Simulation summary

r2SCAN+U predicts that F5GeKMn (C2/c) has a principal component of the electric field gradient at the potassium site of 2.01 ×10²¹ V/m², a η_Q(K) of 0.77, a K quadrupolar coupling magnitude of 2.93 MHz, a highest-frequency K NQR line of 1.60 MHz, a principal component of the electric field gradient at the manganese site of 3.87 ×10²¹ V/m² and a η_Q(Mn) of 0.59.
DFT (r2SCAN) predicts that MnNi2 (C2/m) has a magnetization M of 1.68 μB per atom.
DFT (r2SCAN) predicts that As2BaNi4 (R-3m) has an average volume of barium atoms by Bader partitioning of 26.5 Å3, an average volume of nickel atoms by Bader partitioning of 11.9 Å3 and an average volume of arsenic atoms by Bader partitioning of 20.4 Å3.
DFT (r2SCAN) predicts that CeOs4P12 (Im-3) has a band gap pressure coefficient of 20.3 meV/GPa, a calculated volume deformation potential of the band gap a_V of -3.81 eV, a calculated direct band gap deformation potential ∂E_g,dir/∂ln V of -2.52 eV and a bulk modulus of 188 GPa. As measured, it has a bulk modulus of 150 GPa (filled skutterudite, LaFe4P12 type, x-ray diffraction).